Simulation summary

Task: estimate the LDA result for orthorhombic GeF$_2$ in P2$_1$2$_1$2$_1$ (remark: without LO-TO splitting).
Answer: highest phonon wavenumber at q = 0 (without LO–TO splitting) 458 cm⁻¹

Q: What does r2SCAN give for Hf2MoAu in P4/mmm?
A: The atomic volume is 18.7 Å³/atom.

Task: estimate the LDA result for monoclinic Bi$_2$Sb$_2$SeTe$_5$ in C2/m.
Answer: highest zone-center phonon frequency of the computed cell 161.1 cm⁻¹

Q: What does r2SCAN give for tetragonal Al$_5$P$_2$As$_3$ in I$\bar{4}$m2 (P = 3 GPa)?
A: The ΔV/V$_0$ is -3.368 %.

Q: What does BLYP give for monoclinic NbNO in C2/m?
A: The ΔE$_f$ is -1.96 eV per atom.

Q: What does HSE06 give for Ge5C in I-4m2?
A: The DOS within ~0.2 eV of E$_F$ is 0.021 states/eV per atom.

Q: What does SevenNet-0 (machine-learned potential) give for tetragonal HfZr$_3$Pd$_2$ intermetallic in P4mm (P = 2 GPa)?
A: The softest optical mode frequency at q = 0 (negative if unstable) is 51.25 cm⁻¹.

Task: estimate the PBEsol result for cubic InAuSn intermetallic in F$\bar{4}$3m (remark: doubtful: two programs disagree under PBEsol).
Answer: λ$_{ep}$ 0.437

Q: What does r²SCAN-L give for Zr4C2SbP in P-6m2?
A: The DOS within ~0.2 eV of E$_F$ is 0.515 states/eV per atom.

Task: estimate the PET-OMat-S (machine-learned potential) result for cubic NaLiSe (sodium lithium selenide) in F$\bar{4}$3m.
Answer: ΔE$_f$ -1.11 eV per atom

Task: estimate the PET-MAD-S 1.6 (machine-learned potential) result for cubic Rb$_2$PbZnF$_6$ (rubidium lead zinc fluoride) in Fm$\bar{3}$m.
Answer: softest optical mode frequency at q = 0 (negative if unstable) -60.44 cm⁻¹

Q: What does EAM (force field) give for tetragonal PtCu$_4$ intermetallic in I4/m?
A: The atomic volume is 11.7 Å³/atom.

Task: estimate the rev-vdW-DF2 result for PbF4 in I4/mmm (+1.5% biaxial strain in the (001) plane).
Answer: strain energy E$_s$ 4.178 meV atom⁻¹ and average of the two in-plane principal stresses (tension taken as positive) 2.974 GPa

Q: What does WC give for RbVOBrCl3 in P1 (remark: doubtful: it includes the strain energy of another functional's geometry)?
A: The ΔE$_f$ is -1.58 eV per atom.

Q: What does LDA give for tetragonal Nb$_2$MoCo intermetallic in P4/mmm (uniaxial [001] strain of +2.4%)?
A: The DOS within ~0.2 eV of E$_F$ is 1.020 states/eV per atom, the average Fermi velocity is 2.893 10⁵ m/s and the largest single-site spin moment (m$_{max}$) is 0.000 μB.

Task: estimate the HISS result for tetragonal MoNi intermetallic in P4/mmm.
Answer: bulk elastic modulus 278 GPa